compound  space group  case  method  remark  result
o-hafnium oxide  Pca2_1, No. 29  C_O–N_O, charge +3, at a 3-fold site of O, C1 symmetry, local vibrational mode: the 2nd highest of 2  r2SCAN  its lab check passed, but had no case like this; the structure may be metastable in r2SCAN  isotopic shift in harmonic frequency on replacing the defect's ¹⁴N with ¹⁵N -12.6 cm^-1; harmonic vibrational frequency shift on substituting ¹³C for the defect's ¹²C -10.7 cm^-1; change in harmonic vibrational frequency on ¹⁸O labelling of one ¹⁶O lying 1.45 Å from the C of the defect -4.7 cm^-1
GaAs (gallium arsenide)  -  Ga_As–N_As, charge -1, Cs symmetry, local vibrational mode: the highest of 3  r2SCAN  a nearby empty level may soften the modes too much; the cell may be too small  isotopic shift in harmonic frequency on replacing the defect's ¹⁴N with ¹⁵N -15.2 cm^-1